According to r2SCAN meta-GGA, the SrCo2Sn8(010) surface [Cccm] (terminated by a half layer of Sn, with 2 Sn and Sn beneath) has a surface energy γ of 0.60 J m⁻².

According to r²SCAN+U, the LaMnTeO6(011) surface [C2/c] (terminated by 2 O, with 2 O and MnTe beneath) has a surface energy γ of 0.92 J m⁻².

According to r2SCAN meta-GGA, the Ca2NiAl3(10-10) surface [P63/mmc] (Ca2Al-terminated, with 2 Al beneath) has a surface energy γ of 0.93 J m⁻².

At the r2SCAN meta-GGA level, the Y2Pt6Al(110) surface [C2/m] (Pt-terminated, with Y beneath) shows a surface energy γ of 1.83 J m⁻².

At the r2SCAN meta-GGA level, the Ba2YAg5S6(31-1) surface [C2/m] (S-terminated, with Ag beneath) shows a surface energy γ of 0.44 J m⁻².

At the r2SCAN meta-GGA level, the SnGe2O6(11-1) surface [C2/c] (O-terminated, with Ge beneath) shows a surface energy γ of 0.91 J m⁻².

At the r2SCAN meta-GGA level, the Ti2MoSn(110) surface [P4/mmm] (Ti2MoSn-terminated, with Ti2MoSn beneath) shows a surface energy γ of 1.66 J m⁻².

At the r2SCAN meta-GGA level, the ferroelectric orthorhombic HfO2(100) surface (O-terminated, with O and Hf beneath) shows a surface energy γ of 1.70 J m⁻².

According to r2SCAN meta-GGA, the RbSbF6(11-20) surface [R-3] (F-terminated, with F and F beneath) has a surface energy γ of 0.12 J m⁻².

According to r2SCAN meta-GGA, the Ba3ZnAl4(001) surface [Pmmn] (Ba-terminated, with ZnAl2 beneath) has a surface energy γ of 0.70 J m⁻².

According to r2SCAN meta-GGA, the (10-11) surface of ScTaN2 [P63/mmc] (ending in half a plane of Sc over Ta) has a surface energy γ of 2.72 J m⁻².

According to r2SCAN meta-GGA, the RbSO2F(001) surface [P21/m] (terminated by 2 O, with Rb beneath) has a surface energy γ of 0.13 J m⁻².